Relaxed structures from a DFT study of Cl substituting for Si at the metastable form of the coincidence interface of C54 TiSi2(001) with N-terminated TiN(111)

They can include metastable forms and reference structures, such as a clean host or a free molecule. Learned potentials proposed many of the starting structures, and made any amorphous part.

A slab (N76Si80Ti97, net moment 1.3 μB), relaxed in r2SCAN with the first 59 atoms held:
253
Lattice="11.873 4.1324 0 2.3153 12.3972 0 0 0 33.23" pbc="T T F"
Ti 6.681 12.847 12.448
Ti 1.513 0.639 12.522
Ti 5.979 2.877 12.541
Ti 7.616 5.262 12.514
Ti 4.733 5.464 12.549
Ti 12.098 7.407 12.549
Ti 9.21 7.651 12.517
Ti 6.356 7.856 12.505
Ti 3.435 8.077 12.505
Ti 7.928 10.238 12.548
Ti 5.11 10.427 12.481
Ti 3.102 3.053 12.57
Ti 10.534 5.026 12.566
Ti 1.791 5.681 12.616
Ti 10.799 10.035 12.579
Ti 2.23 10.663 12.608
Ti 12.423 12.433 12.615
Ti 9.538 12.677 12.582
Ti 11.206 15.053 12.567
N 4.486 2.087 13.59
N 1.609 2.26 13.645
N 10.602 6.675 13.614
N 7.726 6.929 13.596
N 1.984 7.333 13.628
N 6.113 4.529 13.705
N 6.452 9.472 13.668
N 5.291 12.108 13.702
N 9.004 4.4 13.827
N 9.258 9.31 13.815
N 3.703 9.65 13.781
N 10.833 11.763 13.75
N 7.948 11.984 13.769
N 2.391 12.278 13.806
N 9.711 14.342 13.759
N 12.093 9.033 13.856
N 12.606 14.183 13.867
N 3.217 4.712 14.22
N 4.814 7.095 14.188
Si 4.128 8.533 15.147
Ti 4.155 11.219 15.131
Si 6.618 12.36 15.052
Ti 9.077 11.016 15.167
Si 8.97 5.514 15.3
Ti 6.744 7.011 15.324
Ti 11.276 15.274 15.314
Si 1.839 1.852 15.378
Ti 4.311 2.91 15.352
Si 6.627 4.293 15.409
Si 4.253 5.746 15.351
Ti 11.431 7.12 15.373
Si 9.136 8.355 15.383
Si 6.536 9.832 15.397
Si 11.361 12.067 15.446
Si 13.204 13.62 15.448
Si 9.004 14.188 15.393
Si 11.645 4.557 15.455
Ti 1.834 7.019 15.526
Si 11.561 9.672 15.485
Si 1.997 4.238 15.583
N 4.492 2.131 6.512
N 1.606 2.35 6.52
N 8.991 4.296 6.523
N 6.107 4.516 6.523
N 3.222 4.738 6.53
N 10.604 6.695 6.522
N 7.722 6.907 6.512
N 4.834 7.121 6.518
N 1.954 7.342 6.543
N 12.217 9.093 6.538
N 9.342 9.304 6.518
N 6.456 9.517 6.503
N 3.566 9.732 6.517
N 10.96 11.694 6.539
N 8.079 11.915 6.509
N 5.188 12.133 6.5
N 2.306 12.348 6.519
N 12.568 14.083 6.536
N 9.697 14.304 6.526
Ti 2.987 1.402 7.331
Ti 11.981 5.747 7.35
Ti 9.1 5.964 7.343
Ti 6.218 6.186 7.342
Ti 7.836 8.576 7.332
Ti 4.951 8.792 7.333
Ti 9.45 10.969 7.347
Ti 6.569 11.188 7.318
Ti 3.688 11.401 7.332
Ti 8.185 13.583 7.337
Ti 7.484 3.576 7.351
Ti 4.6 3.795 7.351
Ti 1.721 4.011 7.361
Ti 3.334 6.403 7.363
Ti 10.717 8.356 7.354
Ti 2.071 9.008 7.37
Ti 12.33 10.752 7.383
Ti 11.067 13.358 7.368
Ti 12.682 15.75 7.356
N 1.493 0.676 8.874
N 5.998 2.849 8.876
N 3.105 3.077 8.881
N 10.494 5.024 8.887
N 7.62 5.236 8.88
N 4.72 5.457 8.894
N 1.838 5.677 8.906
N 12.101 7.426 8.886
N 9.222 7.637 8.881
N 6.335 7.842 8.867
N 3.452 8.063 8.886
N 10.834 10.031 8.911
N 7.962 10.245 8.868
N 5.07 10.464 8.858
N 2.19 10.673 8.89
N 12.447 12.419 8.912
N 9.579 12.639 8.891
N 6.693 12.863 8.865
N 11.199 15.028 8.9
Ti 4.494 2.158 10.019
Ti 1.604 2.348 10.043
Ti 9 4.295 10.035
Ti 10.609 6.687 10.038
Ti 7.711 6.893 10.024
Ti 4.83 7.116 10.023
Ti 9.338 9.3 10.031
Ti 6.45 9.513 10.016
Ti 3.571 9.725 10.036
Ti 8.079 11.912 10.007
Ti 5.182 12.125 9.986
Ti 9.697 14.316 10.036
Ti 6.108 4.52 10.07
Ti 3.227 4.74 10.069
Ti 1.955 7.326 10.096
Ti 12.222 9.089 10.064
Ti 10.959 11.697 10.091
Ti 2.311 12.333 10.06
Ti 12.584 14.077 10.069
N 6.578 11.177 11.229
N 2.993 1.411 11.26
N 7.504 3.576 11.299
N 4.599 3.806 11.309
N 1.727 4.014 11.32
N 12.001 5.738 11.29
N 9.12 5.966 11.294
N 6.206 6.178 11.291
N 3.331 6.391 11.327
N 10.718 8.375 11.299
N 7.827 8.577 11.268
N 4.96 8.772 11.256
N 2.068 9.005 11.328
N 9.432 10.984 11.323
N 3.706 11.385 11.295
N 11.063 13.375 11.332
N 8.192 13.595 11.264
N 12.706 15.745 11.328
N 12.322 10.753 11.353
Ti 3.026 9.068 17.381
Ti 7.817 9.074 17.433
Si 7.786 11.818 17.416
Ti 10.169 13.201 17.427
Ti 5.477 13.256 17.386
Si 7.789 3.554 17.535
Ti 5.46 4.991 17.48
Ti 10.216 4.96 17.465
Si 5.425 7.713 17.492
Si 10.206 10.433 17.532
Si 5.453 10.575 17.472
Si 3.01 11.79 17.468
Si 12.573 14.68 17.522
Si 5.506 2.247 17.58
Si 0.787 2.268 17.619
Si 3.115 3.585 17.603
Si 3.149 6.334 17.559
Si 7.914 6.378 17.556
Si 10.184 7.66 17.585
Ti 12.63 9.087 17.647
Si 12.511 11.767 17.689
Si 5.53 6.375 19.631
Si 3.042 7.736 19.618
Si 7.82 7.704 19.649
Ti 5.461 9.109 19.605
Si 3.126 10.472 19.587
Si 7.856 10.493 19.575
Si 10.156 11.824 19.627
Si 5.396 11.856 19.583
Si 10.203 14.605 19.623
Ti 0.72 0.795 19.652
Si 3.126 2.195 19.676
Si 0.712 3.532 19.743
Si 5.424 3.573 19.658
Si 10.162 3.593 19.652
Ti 7.841 4.947 19.672
Ti 3.105 4.978 19.707
Si 10.245 6.34 19.674
Ti 10.217 9.082 19.691
Si 12.61 10.486 19.74
Ti 7.798 13.208 19.651
Ti 12.563 13.262 19.673
Ti 4.262 7.015 21.723
Si 4.226 9.76 21.723
Ti 6.628 11.155 21.717
Ti 13.769 15.306 21.714
Ti 6.672 2.911 21.768
Si 4.319 4.271 21.841
Si 9.067 4.262 21.814
Si 6.623 5.601 21.825
Si 11.375 5.627 21.822
Si 1.86 5.666 21.827
Ti 9.021 7.018 21.81
Si 1.921 8.44 21.815
Si 6.698 8.43 21.773
Si 11.389 8.382 21.829
Si 8.985 9.817 21.775
Ti 11.367 11.169 21.809
Si 4.295 12.539 21.759
Si 9.047 12.561 21.788
Si 6.594 13.883 21.843
Si 11.332 13.966 21.799
Ti 1.911 2.887 21.889
Si 4.493 8.342 23.788
Si 11.516 12.608 23.833
Si 11.393 4.304 23.875
Si 4.193 5.673 23.867
Si 8.769 8.555 23.883
Si 11.61 9.707 23.866
Si 6.663 9.811 23.936
Ti 4.263 11.115 23.893
Si 6.699 12.446 23.919
Si 8.818 13.918 23.881
Si 13.682 14.085 23.892
Si 1.78 1.28 23.999
Si 6.585 4.255 24.035
Si 1.939 4.449 23.996
Si 9.145 5.542 23.956
Ti 6.728 6.971 23.961
Ti 1.872 7.104 24.02
Ti 9.108 11.154 24.007
Ti 4.189 2.88 24.053
Ti 11.388 7.073 24.071
Ti 11.286 15.26 24.089
Si 3.385 9.204 25.654
Si 10.213 9.172 25.728
Si 10.126 13.06 25.746
Si 1.848 2.897 25.778
Si 9.034 7.136 25.824
Si 11.633 11.071 25.946
Si 5.668 10.454 26.018
Ti 5.561 13.086 25.988
Ti 6.247 2.677 26.14
Ti 7.884 4.93 26.122
Ti 5.211 5.202 26.087
Si 5.455 7.86 26.053
Ti 12.759 13.303 26.052
Si 11.1 14.998 26.8
Si 3.897 3.015 26.852

A slab (ClN76Si79Ti97, net moment 1.1 μB), relaxed in r2SCAN with the first 59 atoms held:
253
Lattice="11.873 4.1324 0 2.3153 12.3972 0 0 0 33.23" pbc="T T F"
Ti 6.681 12.847 12.448
Ti 1.513 0.639 12.522
Ti 5.979 2.877 12.541
Ti 7.616 5.262 12.514
Ti 4.733 5.464 12.549
Ti 12.098 7.407 12.549
Ti 9.21 7.651 12.517
Ti 6.356 7.856 12.505
Ti 3.435 8.077 12.505
Ti 7.928 10.238 12.548
Ti 5.11 10.427 12.481
Ti 3.102 3.053 12.57
Ti 10.534 5.026 12.566
Ti 1.791 5.681 12.616
Ti 10.799 10.035 12.579
Ti 2.23 10.663 12.608
Ti 12.423 12.433 12.615
Ti 9.538 12.677 12.582
Ti 11.206 15.053 12.567
N 4.486 2.087 13.59
N 1.609 2.26 13.645
N 10.602 6.675 13.614
N 7.726 6.929 13.596
N 1.984 7.333 13.628
N 6.113 4.529 13.705
N 6.452 9.472 13.668
N 5.291 12.108 13.702
N 9.004 4.4 13.827
N 9.258 9.31 13.815
N 3.703 9.65 13.781
N 10.833 11.763 13.75
N 7.948 11.984 13.769
N 2.391 12.278 13.806
N 9.711 14.342 13.759
N 12.093 9.033 13.856
N 12.606 14.183 13.867
N 3.217 4.712 14.22
N 4.814 7.095 14.188
Si 4.128 8.533 15.147
Ti 4.155 11.219 15.131
Si 6.618 12.36 15.052
Ti 9.077 11.016 15.167
Si 8.97 5.514 15.3
Ti 6.744 7.011 15.324
Ti 11.276 15.274 15.314
Si 1.839 1.852 15.378
Ti 4.311 2.91 15.352
Si 6.627 4.293 15.409
Si 4.253 5.746 15.351
Ti 11.431 7.12 15.373
Si 9.136 8.355 15.383
Si 6.536 9.832 15.397
Si 11.361 12.067 15.446
Si 13.204 13.62 15.448
Si 9.004 14.188 15.393
Si 11.645 4.557 15.455
Ti 1.834 7.019 15.526
Si 11.561 9.672 15.485
Si 1.997 4.238 15.583
N 4.492 2.131 6.512
N 1.606 2.35 6.52
N 8.991 4.295 6.523
N 6.107 4.516 6.523
N 3.222 4.738 6.531
N 10.604 6.695 6.522
N 7.722 6.906 6.512
N 4.834 7.121 6.518
N 1.954 7.342 6.543
N 12.217 9.093 6.538
N 9.342 9.304 6.518
N 6.456 9.517 6.503
N 3.566 9.732 6.517
N 10.96 11.694 6.539
N 8.079 11.915 6.509
N 5.188 12.133 6.5
N 2.307 12.348 6.52
N 12.568 14.083 6.536
N 9.697 14.304 6.527
Ti 2.987 1.401 7.331
Ti 11.981 5.747 7.35
Ti 9.1 5.964 7.343
Ti 6.218 6.186 7.342
Ti 7.836 8.576 7.332
Ti 4.951 8.792 7.333
Ti 9.45 10.969 7.347
Ti 6.569 11.188 7.318
Ti 3.688 11.401 7.332
Ti 8.185 13.583 7.337
Ti 7.484 3.575 7.351
Ti 4.6 3.794 7.351
Ti 1.721 4.011 7.361
Ti 3.334 6.402 7.363
Ti 10.717 8.356 7.354
Ti 2.071 9.008 7.37
Ti 12.329 10.752 7.383
Ti 11.067 13.358 7.369
Ti 12.682 15.75 7.356
N 1.493 0.676 8.874
N 5.998 2.849 8.876
N 3.106 3.077 8.881
N 10.495 5.024 8.887
N 7.62 5.236 8.879
N 4.72 5.457 8.894
N 1.838 5.677 8.906
N 12.101 7.426 8.886
N 9.222 7.636 8.881
N 6.335 7.842 8.867
N 3.453 8.063 8.886
N 10.834 10.031 8.911
N 7.962 10.245 8.868
N 5.07 10.464 8.858
N 2.19 10.673 8.89
N 12.447 12.419 8.912
N 9.579 12.639 8.892
N 6.693 12.862 8.865
N 11.199 15.027 8.9
Ti 4.495 2.157 10.02
Ti 1.605 2.348 10.042
Ti 9 4.295 10.035
Ti 10.61 6.686 10.038
Ti 7.711 6.893 10.024
Ti 4.83 7.116 10.024
Ti 9.339 9.3 10.03
Ti 6.451 9.513 10.017
Ti 3.571 9.724 10.036
Ti 8.079 11.912 10.008
Ti 5.183 12.124 9.986
Ti 9.697 14.315 10.037
Ti 6.108 4.52 10.07
Ti 3.227 4.74 10.069
Ti 1.956 7.326 10.096
Ti 12.222 9.088 10.064
Ti 10.96 11.697 10.091
Ti 2.311 12.333 10.059
Ti 12.584 14.076 10.069
N 6.578 11.177 11.229
N 2.993 1.411 11.26
N 7.504 3.575 11.299
N 4.599 3.806 11.309
N 1.727 4.014 11.32
N 12.001 5.738 11.29
N 9.12 5.966 11.294
N 6.207 6.177 11.291
N 3.331 6.391 11.328
N 10.719 8.376 11.299
N 7.827 8.576 11.268
N 4.96 8.772 11.256
N 2.068 9.005 11.328
N 9.433 10.984 11.323
N 3.706 11.385 11.295
N 11.064 13.375 11.332
N 8.193 13.594 11.264
N 12.706 15.745 11.328
N 12.322 10.753 11.353
Ti 3.026 9.065 17.388
Ti 7.818 9.082 17.443
Si 7.787 11.805 17.414
Ti 5.478 13.246 17.375
Ti 10.164 13.194 17.43
Si 7.791 3.544 17.537
Ti 5.466 5 17.479
Ti 10.215 4.956 17.462
Si 5.429 7.724 17.491
Si 10.211 10.426 17.538
Si 5.456 10.577 17.482
Si 3.004 11.784 17.471
Si 12.573 14.672 17.522
Si 0.78 2.272 17.617
Si 5.501 2.254 17.569
Si 3.129 3.61 17.588
Si 3.151 6.338 17.561
Si 7.913 6.386 17.55
Si 10.188 7.668 17.583
Ti 12.633 9.09 17.651
Si 12.506 11.755 17.7
Si 3.081 2.197 19.602
Si 5.434 3.585 19.645
Si 10.172 3.585 19.637
Si 5.514 6.385 19.634
Si 3.035 7.726 19.628
Si 7.812 7.713 19.639
Ti 5.447 9.112 19.613
Si 3.126 10.465 19.596
Si 7.837 10.502 19.622
Si 5.417 11.848 19.612
Si 10.159 11.806 19.635
Ti 7.815 13.205 19.618
Si 10.225 14.591 19.629
Ti 0.732 0.798 19.659
Si 0.689 3.546 19.741
Ti 3.096 4.984 19.706
Ti 7.841 4.952 19.656
Si 10.257 6.333 19.658
Ti 10.212 9.079 19.702
Ti 12.565 13.245 19.683
Si 12.622 10.476 19.773
Si 4.272 1.649 21.629
Ti 6.689 2.917 21.745
Ti 4.243 6.998 21.75
Si 4.224 9.765 21.748
Ti 13.758 15.289 21.706
Ti 1.949 2.89 21.829
Si 4.32 4.287 21.835
Si 9.095 4.272 21.767
Si 6.608 5.611 21.783
Si 11.386 5.65 21.81
Ti 9.028 7.026 21.773
Si 1.909 8.394 21.833
Si 6.669 8.411 21.765
Si 8.959 9.792 21.78
Ti 6.616 11.18 21.831
Ti 11.352 11.151 21.835
Si 4.298 12.564 21.764
Si 9.059 12.559 21.781
Si 11.331 13.855 21.83
Si 1.873 5.601 21.895
Si 11.389 8.437 21.886
Si 11.429 4.22 23.834
Si 4.391 8.338 23.824
Si 9.006 14.027 23.843
Si 13.648 14.012 23.839
Si 9.008 5.547 23.921
Si 4.408 5.645 23.872
Ti 6.685 6.967 23.929
Si 8.804 8.483 23.861
Ti 8.953 11.137 23.932
Ti 4.288 11.155 23.892
Si 1.787 1.485 23.953
Ti 4.319 2.859 23.987
Si 1.703 4.234 24.007
Ti 1.962 7.027 24.033
Ti 11.301 7.052 24.045
Si 6.578 9.588 24.04
Si 11.563 9.764 24.014
Si 11.575 12.442 24.018
Ti 11.38 15.276 23.951
Si 6.775 4.268 24.064
Cl 6.761 12.479 24.129
Si 2.996 5.129 25.732
Si 3.175 9.232 25.685
Si 10.016 9.254 25.718
Si 9.987 12.831 25.67
Si 8.905 6.991 25.86
Ti 10.618 5.085 25.995
Ti 5.371 13.135 25.981
Ti 12.372 13.935 26.017
Si 1.026 2.252 26.05
Ti 5.555 5.15 26.085
Si 5.418 7.85 26.059
Si 5.394 10.358 26.133
Ti 6.444 2.605 26.154
Si 8.492 3.912 26.375
Si 3.96 3.053 26.591

A slab (ClN76Si79Ti97), relaxed in r2SCAN with the first 59 atoms held:
253
Lattice="11.873 4.1324 0 2.3153 12.3972 0 0 0 33.23" pbc="T T F"
Ti 6.681 12.847 12.448
Ti 1.513 0.639 12.522
Ti 5.979 2.877 12.541
Ti 7.616 5.262 12.514
Ti 4.733 5.464 12.549
Ti 12.098 7.407 12.549
Ti 9.21 7.651 12.517
Ti 6.356 7.856 12.505
Ti 3.435 8.077 12.505
Ti 7.928 10.238 12.548
Ti 5.11 10.427 12.481
Ti 3.102 3.053 12.57
Ti 10.534 5.026 12.566
Ti 1.791 5.681 12.616
Ti 10.799 10.035 12.579
Ti 2.23 10.663 12.608
Ti 12.423 12.433 12.615
Ti 9.538 12.677 12.582
Ti 11.206 15.053 12.567
N 4.486 2.087 13.59
N 1.609 2.26 13.645
N 10.602 6.675 13.614
N 7.726 6.929 13.596
N 1.984 7.333 13.628
N 6.113 4.529 13.705
N 6.452 9.472 13.668
N 5.291 12.108 13.702
N 9.004 4.4 13.827
N 9.258 9.31 13.815
N 3.703 9.65 13.781
N 10.833 11.763 13.75
N 7.948 11.984 13.769
N 2.391 12.278 13.806
N 9.711 14.342 13.759
N 12.093 9.033 13.856
N 12.606 14.183 13.867
N 3.217 4.712 14.22
N 4.814 7.095 14.188
Si 4.128 8.533 15.147
Ti 4.155 11.219 15.131
Si 6.618 12.36 15.052
Ti 9.077 11.016 15.167
Si 8.97 5.514 15.3
Ti 6.744 7.011 15.324
Ti 11.276 15.274 15.314
Si 1.839 1.852 15.378
Ti 4.311 2.91 15.352
Si 6.627 4.293 15.409
Si 4.253 5.746 15.351
Ti 11.431 7.12 15.373
Si 9.136 8.355 15.383
Si 6.536 9.832 15.397
Si 11.361 12.067 15.446
Si 13.204 13.62 15.448
Si 9.004 14.188 15.393
Si 11.645 4.557 15.455
Ti 1.834 7.019 15.526
Si 11.561 9.672 15.485
Si 1.997 4.238 15.583
N 4.492 2.131 6.512
N 1.606 2.35 6.52
N 8.991 4.295 6.523
N 6.107 4.516 6.523
N 3.222 4.738 6.53
N 10.604 6.695 6.522
N 7.722 6.906 6.512
N 4.834 7.121 6.518
N 1.954 7.342 6.543
N 12.217 9.093 6.538
N 9.342 9.304 6.518
N 6.456 9.517 6.503
N 3.566 9.732 6.517
N 10.96 11.694 6.539
N 8.079 11.915 6.509
N 5.188 12.133 6.5
N 2.307 12.348 6.519
N 12.568 14.083 6.536
N 9.697 14.304 6.526
Ti 2.987 1.401 7.331
Ti 11.981 5.747 7.349
Ti 9.1 5.964 7.343
Ti 6.218 6.186 7.341
Ti 7.836 8.576 7.332
Ti 4.951 8.792 7.333
Ti 9.45 10.969 7.347
Ti 6.569 11.188 7.318
Ti 3.688 11.401 7.332
Ti 8.185 13.583 7.337
Ti 7.484 3.575 7.351
Ti 4.6 3.794 7.351
Ti 1.721 4.011 7.361
Ti 3.334 6.402 7.363
Ti 10.717 8.356 7.354
Ti 2.071 9.008 7.37
Ti 12.33 10.751 7.383
Ti 11.067 13.358 7.368
Ti 12.682 15.75 7.355
N 1.493 0.676 8.874
N 5.998 2.849 8.875
N 3.106 3.077 8.881
N 10.494 5.024 8.886
N 7.62 5.236 8.879
N 4.721 5.457 8.894
N 1.838 5.677 8.906
N 12.101 7.426 8.885
N 9.222 7.636 8.881
N 6.335 7.842 8.867
N 3.453 8.063 8.886
N 10.834 10.031 8.91
N 7.962 10.245 8.867
N 5.069 10.464 8.858
N 2.19 10.673 8.89
N 12.447 12.419 8.912
N 9.579 12.639 8.892
N 6.693 12.863 8.865
N 11.199 15.028 8.9
Ti 4.495 2.158 10.02
Ti 1.605 2.348 10.042
Ti 9 4.295 10.035
Ti 10.61 6.686 10.038
Ti 7.711 6.892 10.024
Ti 4.83 7.116 10.023
Ti 9.339 9.3 10.03
Ti 6.451 9.513 10.017
Ti 3.571 9.724 10.035
Ti 8.079 11.912 10.007
Ti 5.183 12.124 9.986
Ti 9.697 14.315 10.037
Ti 6.108 4.52 10.07
Ti 3.228 4.74 10.069
Ti 1.955 7.325 10.095
Ti 12.222 9.088 10.064
Ti 10.96 11.697 10.091
Ti 2.311 12.333 10.059
Ti 12.584 14.076 10.069
N 6.578 11.177 11.228
N 2.993 1.411 11.26
N 7.504 3.575 11.299
N 4.599 3.806 11.309
N 1.728 4.014 11.32
N 12.001 5.738 11.29
N 9.12 5.966 11.294
N 6.207 6.178 11.291
N 3.331 6.391 11.327
N 10.719 8.375 11.298
N 7.827 8.577 11.267
N 4.96 8.772 11.255
N 2.069 9.005 11.328
N 9.432 10.984 11.322
N 3.706 11.385 11.295
N 11.064 13.375 11.332
N 8.192 13.595 11.264
N 12.706 15.745 11.327
N 12.322 10.753 11.353
Ti 3.027 9.067 17.396
Ti 7.821 9.08 17.436
Si 7.785 11.802 17.416
Ti 5.477 13.244 17.378
Ti 10.165 13.196 17.436
Si 7.796 3.528 17.53
Ti 5.461 4.998 17.478
Ti 10.216 4.958 17.471
Si 3.155 6.352 17.547
Si 7.917 6.388 17.548
Si 5.434 7.734 17.49
Si 10.209 10.432 17.541
Si 5.456 10.58 17.479
Si 3.008 11.788 17.483
Si 12.575 14.676 17.521
Si 5.495 2.236 17.569
Si 0.783 2.257 17.626
Si 3.12 3.582 17.586
Si 10.183 7.666 17.591
Ti 12.631 9.085 17.648
Si 12.509 11.762 17.691
Si 3.099 2.175 19.632
Si 5.477 3.585 19.641
Si 10.182 3.578 19.65
Ti 7.859 4.939 19.631
Si 5.469 6.383 19.632
Si 7.83 7.722 19.641
Ti 5.451 9.123 19.61
Si 3.135 10.471 19.615
Si 7.862 10.501 19.601
Si 5.388 11.839 19.608
Ti 7.808 13.197 19.626
Si 10.209 14.595 19.646
Ti 0.725 0.79 19.686
Si 0.679 3.541 19.738
Ti 3.083 4.993 19.652
Si 10.259 6.336 19.681
Si 3.054 7.719 19.655
Ti 10.217 9.087 19.711
Si 10.14 11.817 19.656
Ti 12.564 13.25 19.668
Si 12.608 10.487 19.752
Si 4.151 4.094 21.635
Si 6.773 5.82 21.634
Si 6.561 13.846 21.725
Ti 13.762 15.274 21.739
Ti 1.894 2.889 21.847
Ti 6.674 2.958 21.807
Si 9.072 4.248 21.783
Si 1.885 5.647 21.82
Ti 4.28 6.974 21.828
Ti 9.038 7.049 21.813
Si 1.927 8.436 21.79
Si 6.689 8.472 21.75
Si 4.245 9.765 21.805
Si 8.979 9.809 21.826
Ti 11.355 11.14 21.84
Ti 6.632 11.151 21.775
Si 9.038 12.587 21.827
Si 11.336 13.86 21.812
Si 11.385 5.618 21.855
Si 11.378 8.403 21.881
Si 4.278 12.521 21.857
Si 5.437 4.961 23.311
Si 1.919 1.53 23.924
Ti 4.199 2.845 23.874
Si 11.352 4.196 23.874
Si 8.852 5.526 23.883
Ti 6.707 7.028 23.945
Si 4.502 8.408 23.858
Si 8.831 8.503 23.935
Si 11.685 9.648 23.941
Si 11.539 12.479 23.921
Si 6.706 12.637 23.901
Si 8.808 14.043 23.929
Si 13.672 13.957 23.868
Si 2.08 4.49 23.991
Ti 11.362 6.978 24.046
Ti 1.942 7.123 23.964
Si 6.656 9.697 23.981
Ti 11.417 15.199 23.954
Ti 4.318 11.136 24.057
Ti 8.971 11.196 24.062
Ti 6.894 4.145 25.209
Ti 4.022 5.522 25.435
Si 3.237 9.222 25.657
Si 10.179 9.294 25.716
Si 10.073 13.107 25.667
Si 0.659 0.813 25.785
Si 6.691 11.205 25.789
Si 9.407 7.104 25.894
Ti 10.005 4.693 25.959
Ti 12.627 13.254 26.047
Ti 5.524 13.395 26.069
Si 2.719 3.479 26.166
Si 4.976 2.855 26.349
Cl 6.143 6.322 26.35
Si 2.337 7.142 26.517
Si 10.893 15.12 26.622
